DFT results

Formula & Symmetry & Case & Method & Result \\
\hline
orthorhombic SnCsBr3 & - & - & PET-OMAD-S+D3(BJ) (machine-learned potential) & V/N 32.7 Å^3/atom \\
Ca2PdH4 & I4/mmm & - & WC & V/N 12.0 Å^3/atom \\
rhombohedral KBr2Cl & R-3m, rhombohedral & - & r2SCANh & theoretical band-gap energy 3.07 eV \\
tetragonal Zn4NiRh2 & I4/mmm, tetragonal & - & SevenNet-0 (machine-learned potential) & C44 65.16 GPa; Poisson's ratio from the Hill-averaged bulk and shear moduli 0.369; speed of sound (longitudinal, polycrystalline) 4.664 km/s; isotropic aggregate VS 2.125 km/s; θD^el 289.9 K \\
monoclinic Ag2CaBaAs2 & C2/m, monoclinic & - & DFT-PBEsol & V/N 23.9 Å^3/atom \\
Sr4PbS5 & I4/m & - & GLLB-SC & CBM effective mass 0.33 m_e \\
Pb5Sn3 & R3m & - & DFT-r2SCAN & V/N 39.5 Å^3/atom \\
Na2CaGeCl6 & R3 & -2.25% biaxial strain in the (0001) plane & WC & theoretical minimum direct energy gap 4.024 eV \\